When K$_2$AcLaSe$_4$ (P2/m, monoclinic) is calculated with SOGGA (remark: doubtful), the average electron effective mass is 0.57 m_e.
We ran mBEEF on Ni$_3$In$_2$Se$_2$ (R$\bar{3}$m, rhombohedral) (under biaxial strain of -2.25% in the (11$\bar{2}$0) plane) and found that its calculated energy gap is 0.00 eV.
We ran SevenNet-l3i5 (machine-learned potential) on ThCr2Si2-type BaRh$_2$As$_2$ (remark: without LO-TO splitting) and found that its ω$_{max}$(Γ) is 232 cm⁻¹.
When CsLaS$_2$ (P6$_3$/mmc, hexagonal) is calculated with PBEsol+SOC, the harmonic average of the effective mass of holes over crystal directions is 1.131 m_e.
We ran r2SCAN meta-GGA on Hf3PbO8 (Immm) and found that its ε(0) is 23.9.
When LuSbS$_4$ (C2/c, monoclinic) is calculated with r2SCAN meta-GGA, the lowest ω$_{opt}$(Γ) (< 0 if imaginary) is 66.94 cm⁻¹.
We ran HSE06 hybrid DFT on MgNb2O5 (Cmcm) and found that its volume is 14.1 Å³/atom.
We ran r2SCAN meta-GGA on Cs5AuO2Te (P4/mmm) and found that its volume is 39.0 Å³/atom.
We ran HSE06 hybrid DFT on K$_2$PbSnSb$_2$ (P3m1, trigonal) and found that its calculated minimum direct band gap is 0.676 eV.
When ordered Mg$_{0.5}$Cd$_{0.25}$Zn$_{0.25}$O (P$\bar{4}$m2, tetragonal) (pressurized to 4 GPa) is calculated with DFT (PBEsol) (remark: without LO-TO splitting), the ω$_{max}$(Γ) is 627 cm⁻¹.
When AgCu2Ti (I-4m2) is calculated with r2SCAN+SOC, the electronic DOS in a window of about ±0.2 eV centered on the Fermi energy is 0.787 states/eV per atom and the avg. Fermi velocity v$_F$ is 2.951 10⁵ m/s.
When GeSi3 (P3m1) (-1.2% biaxial strain in the (0001) plane) is calculated with HSE06 hybrid DFT, the calculated energy gap is 0.97 eV.
When TaPt (P4/mmm) is calculated with MS0, the formation energy per atom is -0.75 eV per atom.
We ran EAM (force field) on Al$_2$Co (P4/mmm, tetragonal) and found that its arithmetic mean of the Voigt and Reuss shear moduli is 30.64 GPa, its VRH Young's modulus is 83.15 GPa, its highest Gamma-point phonon wavenumber of the calculated cell is 366.6 cm⁻¹, its VRH Poisson's ratio is 0.357, its longitudinal wave velocity of the polycrystalline aggregate is 6.104 km s⁻¹ and its aggregate shear-wave velocity V$_S$ is 2.879 km s⁻¹.
When K$_2$CaCd$_2$Te$_4$ (C2/m, monoclinic) is calculated with r2SCAN meta-GGA, the formation energy per atom is -1.13 eV per atom.
When Pb$_2$MgSnTe$_4$ (R3m, rhombohedral) (under biaxial strain of +1% in the (11$\bar{2}$0) plane) is calculated with DFT (PBEsol), the lowest ω$_{opt}$(Γ) (< 0 if imaginary) is 40.94 cm⁻¹.